Computed values

* AuAlS3 (space group Cc), (010) surface, 22.5 Å film: PBEsol surface energy 0.3 J/m^2
* Li2PbMgP2O8 (space group P-3, #147), N_O center (2-fold site), 12.5% N doping: PBE unit-cell parameter a 5.056 angstrom, length of lattice vector c 7.182 angstrom, avg. dopant–NN distance 1.660 angstrom, relative change in mean atomic volume 2.214 %
* CdMgBr2I2 (space group Pmm2, #25), Te_I center (next to 2 Cd), 1 of 8 replaced: PBE cell spin magnetic moment 1 μ_B, maximum local spin moment 0.354 μ_B
* HfZrN2 (space group P4/mmm), (110) surface, 4.5 Å film: PBEsol average distance from each atom to its closest neighbor 2.196 angstrom, slab thickness d between the centres of the outermost atoms 2.348 angstrom, minimum nearest-neighbour distance 2.156 angstrom
* MgGeP2 (magnesium germanium phosphide) (space group Pna21, #33): PBE+D3(BJ) calculated minimum direct band gap 1.667 eV [experiment: MgGeP2 (sphalerite, F-43m): band gap 2.0 eV]
* MgScGaO4 (space group R3m), (11-20) surface, 8.3 Å film: PBE surface energy 1.1 J/m^2
* CaPbTi2O6 (space group Pmm2): MACE-MPA-0 (machine-learned potential) (remark: doubtful: it relaxed to a cell whose proportions differ from the given one's by over 8%) Voigt–Reuss–Hill shear modulus 41.97 GPa, Hill Young's modulus EH 106.8 GPa
* IrCuAl2 (space group Cmme, #67), (110) surface plane, thickness t = 6.5 Å: rev-vdW-DF2 D(E) averaged from about 0.2 eV below to about 0.2 eV above EF 0.501 states/eV per atom
* Li2PtSb (space group F-43m), (110) surface, 4.5 Å film: PBE average distance from each atom to its closest neighbor 2.594 angstrom, slab thickness d between the centres of the outermost atoms 2.640 angstrom, minimum nearest-neighbour distance 2.554 angstrom
* NbMoS2Se2 (space group P3m1, #156), V_Se[0] center (next to 3 Nb), 24-atom simulation cell, with respect to the elemental phases: PET-OMat-S (machine-learned potential) (remark: doubtful: it includes the strain energy of another functional's geometry) formation energy E_f 2.1 eV
* C54 titanium disilicide (space group Fddd, #70): r2SCAN D(E) averaged from about 0.2 eV below to about 0.2 eV above EF 0.339 states/eV per atom
* InAl3As2Sb2 (space group Pm): HSE06 calculated band gap 1.4 eV